Simulation summary

Task: estimate the r2SCAN with semicore states result for a Zn atom (bonded to 5 O at 2.03 to 2.24 Å) in a-InGaZnO (In:Ga:Zn = 1:3:6) (sample 7, generated by quenching, no defect introduced) (remark: such values missed their lab check; a learned potential made the glass).
Answer: zinc-67 quadrupolar coupling C_Q 18.4 MHz

Task: estimate the LAK on r2SCAN geometries result for a Zn atom (bonded to 4 O; 2.54 Å from the defect) at interstitial H (charge -1; as a hydroxyl; nearest metals Zn at 2.4 Å, Zn at 2.5 Å, Zn at 2.7 Å, Zn at 2.8 Å and In at 2.8 Å) in amorphous In-Zn-O with In:Zn = 1:5 (remark: such values missed their lab check; a learned potential made the glass; it may ionize in a larger cell; metals trap two of the electrons, and in HSE06 such forms are almost never as stable as charge +1; includes a lasting rearrangement of the glass).
Answer: zinc-67 quadrupolar coupling C_Q 33.5 MHz

Q: What does LAK on r2SCAN geometries give for a Zn atom (bonded to 4 O at 1.91 to 2.13 Å) in amorphous Ga-Zn-O with Ga:Zn = 1:2 (sample 7, generated by quenching, no defect introduced) (remark: such values missed their lab check; a learned potential made the glass)?
A: The zinc-67 quadrupolar coupling C_Q is 18.1 MHz.

Task: estimate the LAK on r2SCAN geometries result for a Zn atom (bonded to 4 O; 2.97 Å from the defect) at an O vacancy holding one H (charge -1; as H on metal; the missing O was bonded to 3 In and 1 Zn; nearest metals In at 1.6 Å, In at 2.0 Å, Zn at 2.3 Å, In at 2.7 Å and In at 3.6 Å) in amorphous In-Zn-O with In:Zn = 1:3 (remark: such values missed their lab check; a learned potential made the glass; it may ionize in a larger cell; metals trap two of the electrons, and in HSE06 such forms are almost never as stable as charge +1).
Answer: zinc-67 quadrupolar coupling C_Q 18.8 MHz

Task: estimate the r2SCAN result for a Zn atom (bonded to 4 O; 3.81 Å from the defect) at an O vacancy holding one H (charge -1; as H on metal; the missing O was bonded to 1 Ga and 2 Zn; nearest metals Zn at 1.5 Å, Zn at 2.1 Å, Ga at 2.7 Å, Ga at 2.9 Å and Ga at 3.4 Å) in amorphous Ga-Zn-O with Ga:Zn = 1:1 (remark: such values missed their lab check; a learned potential made the glass; metals trap two of the electrons).
Answer: zinc-67 quadrupolar coupling C_Q 33.8 MHz and EFG asymmetry parameter η 0.38

Q: What does r2SCAN with semicore states give for a Zn atom (bonded to 4 O at 1.89 to 2.05 Å) in amorphous Ga-Zn oxide (Ga:Zn = 1:5) (defect-free, quenched sample 3) (remark: such values missed their lab check; a learned potential made the glass)?
A: The zinc-67 quadrupolar coupling C_Q is -16.4 MHz.

Q: What does LAK on r2SCAN geometries give for a Zn atom (bonded to 4 O at 1.92 to 2.04 Å) in amorphous In-Zn-O with In:Zn = 1:2 (sample 5, generated by quenching, no defect introduced) (remark: such values missed their lab check; a learned potential made the glass)?
A: The zinc-67 quadrupolar coupling C_Q is 19.8 MHz.

Task: estimate the r2SCAN with semicore states result for a Zn atom (bonded to 4 O at 1.89 to 2.09 Å) in amorphous In-Zn-O with In:Zn = 1:1 (sample 7, generated by quenching, no defect introduced) (remark: such values missed their lab check; a learned potential made the glass).
Answer: zinc-67 quadrupolar coupling C_Q 28.6 MHz